{"compound": "GeSb2Te4 (GST124)", "space_group": "R3m", "method": "hybrid DFT (HSE06)", "remark": "doubtful: the step to a band edge, which was taken from another method's bands, may not hold here", "calculated band gap [eV]": 0.35}
{"compound": "ordered Hf0.5Zr0.5O2", "space_group": "Pc", "system": "neutral missing oxygen atom (VO) (site 1 of 4), 24-atom cell, from the pure elements", "method": "DFT (PBE)", "formation energy [eV]": 6.20}
{"compound": "L12 PtCu3(111)", "system": "10.8 Å film", "method": "DFT (PBEsol)", "density of states within about 0.2 eV of the Fermi level [states/eV per atom]": 0.401}
{"compound": "wurtzite indium antimonide(10-10)", "space_group": "P63mc", "system": "8.1 Å film", "method": "DFT (PBE)", "ionization potential [eV]": 4.60, "expt.": "InSb (F-43m): ionisation energy = 4.77 eV"}